Calculated properties

At the DD-PBE0 on HSE06 geometries level, the complex formed by a hydrogen interstitial and a zinc dopant on an indium site in bixbyite In₂O₃ (charge +1, spin 1/2, on the In site with 6 O at a mean 2.19 Å, about C1 symmetry, nucleus: In with 6 O at 2.14 to 2.21 Å, 2.16 Å from the atom with the most spin) (remark: the isotropic part lacks core polarization) shows an A_iso(¹¹⁵In) of -121 MHz and an axial hyperfine parameter b for indium-115 (with A∥ = a + 2b) of -3.31 MHz.

At the PBEsol on HSE06 geometries level, a fluorine interstitial in Ga1 In1 O4 Zn1 (space group P2/m, No. 10) (Ga and Zn ordered in rows, charge +2, spin 3/2, about Cs symmetry, nucleus: In with 6 O at 2.14 to 2.25 Å, 6.61 Å from the atom with the most spin, mean of 2 alike) (remark: the isotropic part lacks core polarization) shows an A_iso(¹¹⁵In) of -4.74 MHz and an axial hyperfine parameter b for indium-115 (with A∥ = a + 2b) of 0.09 MHz.

At the HSE06 level, an indium vacancy in ZB InP (charge -2, spin 1/2, about C3v symmetry, nucleus: In with 4 P at 2.56 Å, 6.36 Å from the atom with the most spin, mean of 3 alike) (remark: the isotropic part lacks core polarization) shows an A_iso(¹¹⁵In) of 7.03 MHz and an axial hyperfine parameter b for indium-115 (with A∥ = a + 2b) of 3.33 MHz.

At the r2SCAN on HSE06 geometries level, the complex formed by an oxygen interstitial and a substitutional indium impurity in c-Si (charge 0, spin 1/2, about Cs symmetry, nucleus: In with 4 Si at 2.51 to 2.65 Å, part of the defect, 2.65 Å from the atom with the most spin) (remark: the isotropic part lacks core polarization; in a test radical the isotropic part was over 25% off the all-electron value) shows an A_iso(¹¹⁵In) of -164 MHz and an axial hyperfine parameter b for indium-115 (with A∥ = a + 2b) of 85.6 MHz.